DFT results

- Ca$_2$Pd$_4$Sn$_3$Ge (P$\bar{4}$m2): DFT-r2SCAN width of hyperbolic range 0.00 eV, mean interband ε2 from 800 to 2500 nm 41
- Ba$_2$Au$_4$GaSi$_3$ (P$\bar{4}$m2): DFT-r2SCAN width of hyperbolic range 0.00 eV, mean interband ε2 from 800 to 2500 nm 26
- Mg2PtIn (P4/mmm): DFT-r2SCAN width of hyperbolic range 0.00 eV, mean interband ε2 from 800 to 2500 nm 49
- Sr$_2$AuGa$_5$ (Cmcm): DFT-r2SCAN width of hyperbolic range 0.00 eV, mean interband ε2 from 800 to 2500 nm 45
- Sr$_2$RhPd$_4$Sb$_3$ (P$\bar{4}$m2): DFT-r2SCAN width of hyperbolic range 0.00 eV, mean interband ε2 from 800 to 2500 nm 28
- Sr$_3$Ca$_2$Pt$_2$ (C2/m): DFT-r2SCAN width of hyperbolic range 0.00 eV, mean interband ε2 from 800 to 2500 nm 33
- GeTeSe (Immm): r2SCAN+rVV10 width of hyperbolic range 0.51 eV, mean interband ε2 from 800 to 2500 nm 1.5
- SrMg5Pd2 (Immm): DFT-r2SCAN width of hyperbolic range 0.00 eV, mean interband ε2 from 800 to 2500 nm 39
- Y$_8$SiP$_3$Te$_4$ (R$\bar{3}$m): r2SCAN+rVV10 width of hyperbolic range 0.33 eV, mean interband ε2 from 800 to 2500 nm 1.2
- HfAgZn (P4/nmm): DFT-r2SCAN width of hyperbolic range 0.00 eV, mean interband ε2 from 800 to 2500 nm 35
- BaPd$_5$Ag$_7$ (Imm2): DFT-r2SCAN width of hyperbolic range 0.00 eV, mean interband ε2 from 800 to 2500 nm 38
- ZrW$_6$Mo$_5$ (Immm): DFT-r2SCAN width of hyperbolic range 0.00 eV, mean interband ε2 from 800 to 2500 nm 39
- CaPd$_3$In$_5$ (Cmcm): DFT-r2SCAN width of hyperbolic range 0.00 eV, mean interband ε2 from 800 to 2500 nm 52
- Ba$_2$Ag$_5$Al$_4$Ge (Amm2): DFT-r2SCAN width of hyperbolic range 0.00 eV, mean interband ε2 from 800 to 2500 nm 31
- CaNi6Zn6 (Immm): DFT-r2SCAN width of hyperbolic range 0.00 eV, mean interband ε2 from 800 to 2500 nm 45
- MgCuAs$_2$ (Fmmm): DFT-r2SCAN width of hyperbolic range 0.00 eV, mean interband ε2 from 800 to 2500 nm 29
- SrAg7Al5 (Imm2): DFT-r2SCAN width of hyperbolic range 0.00 eV, mean interband ε2 from 800 to 2500 nm 56
- Ba2In4Ga3Sn (P-4m2): DFT-r2SCAN width of hyperbolic range 0.00 eV, mean interband ε2 from 800 to 2500 nm 29
- La$_2$RhGa$_3$ (Fmmm): DFT-r2SCAN width of hyperbolic range 0.00 eV, mean interband ε2 from 800 to 2500 nm 40
- Y$_5$Ni$_2$Si (I4/mcm): DFT-r2SCAN width of hyperbolic range 0.00 eV, mean interband ε2 from 800 to 2500 nm 38
- Cu$_2$AgZn$_2$Al$_2$ (C2/m): DFT-r2SCAN width of hyperbolic range 0.00 eV, mean interband ε2 from 800 to 2500 nm 42
- V$_4$Mo$_3$Ir (P4/mmm): DFT-r2SCAN width of hyperbolic range 0.00 eV, mean interband ε2 from 800 to 2500 nm 59
- BaIn6Sn2 (P4/mmm): DFT-r2SCAN width of hyperbolic range 0.00 eV, mean interband ε2 from 800 to 2500 nm 74
- MgSn$_2$ (R$\bar{3}$m): DFT-r2SCAN width of hyperbolic range 0.00 eV, mean interband ε2 from 800 to 2500 nm 19
- Ba4Ag2Au5 (P2/m): DFT-r2SCAN width of hyperbolic range 0.00 eV, mean interband ε2 from 800 to 2500 nm 24
- CaAg$_5$Sn$_2$ (Immm): DFT-r2SCAN width of hyperbolic range 0.00 eV, mean interband ε2 from 800 to 2500 nm 29
- La$_3$Ag$_9$Al$_2$ (Immm): DFT-r2SCAN width of hyperbolic range 0.00 eV, mean interband ε2 from 800 to 2500 nm 49
- Pd8Si2Se (C2/m): DFT-r2SCAN width of hyperbolic range 0.00 eV, mean interband ε2 from 800 to 2500 nm 36
- HfTa$_4$W (C2/m): DFT-r2SCAN width of hyperbolic range 0.00 eV, mean interband ε2 from 800 to 2500 nm 33
- NiAuBi$_3$ (C2/m): DFT-r2SCAN width of hyperbolic range 0.00 eV, mean interband ε2 from 800 to 2500 nm 44
- Ba2PdAg (P4/mmm): DFT-r2SCAN width of hyperbolic range 0.00 eV, mean interband ε2 from 800 to 2500 nm 4.4
- ScHfZn4 (Pmmm): DFT-r2SCAN width of hyperbolic range 0.00 eV, mean interband ε2 from 800 to 2500 nm 24